C₁₆H₁₃FN₂O₂ (P1̄, No. 2) | r²SCAN+rVV10 | minimum hydrogen–nitrogen bond distance d_min: 1.02 Å | minimum carbon–hydrogen bond distance d_min: 1.08 Å | minimum carbon–nitrogen bond distance d_min: 1.16 Å | minimum carbon–oxygen bond distance d_min: 1.23 Å | shortest C–C distance: 1.35 Å | minimum carbon–fluorine bond distance d_min: 1.35 Å
Ca₂Ge₃Zn (P6₃/mmc, No. 194) | r2SCAN meta-GGA | minimum zinc–germanium bond distance d_min: 2.41 Å | shortest Ge–Ge distance: 2.60 Å | minimum calcium–germanium bond distance d_min: 3.05 Å